First-principles data

DFT-PBEsol predicts that ordered BeAl0.5Ga0.5SiP3 in P1 has a formation energy of -0.39 eV/atom.
DFT-PBEsol predicts that wakefieldite (YVO4) has a formation energy of -3.13 eV/atom.
r2SCAN+D3(BJ)-ATM predicts that Nb2SnVS8 in Pmm2 has a formation energy of -0.90 eV/atom.
DFT (r2SCAN) gives SrRu2Se6 in P-31m a formation energy of -0.57 eV/atom.
SevenNet-0 (machine-learned potential) gives Hf4BN3 in Pm-3m a formation energy of -1.53 eV/atom.
DFT (r2SCAN) predicts that Ag3TlGa2Se6 in I-4 has a formation energy of -0.44 eV/atom.
hybrid DFT (HSE06) predicts that Ba2CuInO3S in P4/nmm has a formation energy of -1.94 eV/atom.
DFT (r2SCAN) predicts that MgPdBN in P4/nmm has a formation energy of -0.66 eV/atom.
SevenNet-l3i5+D3(BJ) (machine-learned potential) predicts that Ca4PdO6 in R-3c has a formation energy of -2.41 eV/atom.
DFT-PBEsol gives CeFe2Zn3 in P6/mmm (remark: doubtful) a formation energy of -0.07 eV/atom.
PET-OMat-S (machine-learned potential) predicts that CsMnI3 in Pm-3m has a formation energy of -0.99 eV/atom.
MACE-MPA-0 (machine-learned potential) predicts that ordered BeS0.5Te0.5 in I-42d has a formation energy of -0.61 eV/atom.
r2SCAN+rVV10 gives MoSnSSe3 in Cm a formation energy of -0.44 eV/atom.
WC gives LaO2 in P42/mnm (remark: doubtful: a missing or small moment may come from starting with too little spin, or none) a formation energy of -2.61 eV/atom.
PET-MAD-S 1.6 (machine-learned potential) predicts that CsKH2Cl4 in I422 has a formation energy of -1.43 eV/atom.
OFR2 predicts that BaMgCu2P2 in P-3m1 has a formation energy of -0.66 eV/atom.
Experiment gives SnSb4Te7 (P-3m1) a formation enthalpy of -202.4 kJ/mol (298 K, EMF measurements). hybrid DFT (HSE06) gives SnSb4Te7 in P-3m1 (remark: doubtful: it includes the strain energy of another functional's geometry) a formation energy of -0.15 eV/atom.
PET-MAD-S 1.6 (machine-learned potential) predicts that Mg2Sc2Nb in I4/mmm has a formation energy of 0.03 eV/atom.
DFT-PBEsol gives ZnRhF6 in P3 a formation energy of -1.76 eV/atom.
TPSS gives Ag3Cl5 in C2/m (remark: doubtful: it includes the strain energy of another functional's geometry) a formation energy of -0.36 eV/atom.
SevenNet-0 (machine-learned potential) predicts that VCrPt14 in Imm2 has a formation energy of -0.18 eV/atom.
hybrid DFT (HSE06) gives Sr2PtHg in R3m a formation energy of -0.58 eV/atom.
RPA@r2SCAN predicts that TiTa2GeC4 in R3m has a formation energy of -0.24 eV/atom.
PET-OMat-S (machine-learned potential) predicts that ZnPbSn4N2 in P-6m2 (remark: doubtful: it includes the strain energy of another functional's geometry) has a formation energy of 0.31 eV/atom.
r2SCAN+SOC predicts that Lu3RuGa2Zn3 in P-62m has a formation energy of -0.47 eV/atom.
PET-OMat-S (machine-learned potential) predicts that CoPtNi6 in P-6m2 has a formation energy of 0.00 eV/atom.
optPBE-vdW predicts that MnCo4Al5 in P4/mmm (remark: doubtful: it includes the strain energy of another functional's geometry) has a formation energy of -0.53 eV/atom.
PET-OMat-S (machine-learned potential) gives Co4Pd4PtRu4 in I4/m a formation energy of 0.14 eV/atom.
hybrid DFT (HSE06) gives V7Ni in I4/mmm a formation energy of -0.05 eV/atom.
LAK gives Sc2Ti6AsP3 in Amm2 (remark: doubtful: it includes the strain energy of another functional's geometry) a formation energy of -1.01 eV/atom.
DFT (r2SCAN) predicts that Cu2HgSnSeS2Te in Cm has a formation energy of -0.31 eV/atom.
SevenNet-0 (machine-learned potential) gives Sc2TiN3 in Cmmm a formation energy of -1.89 eV/atom.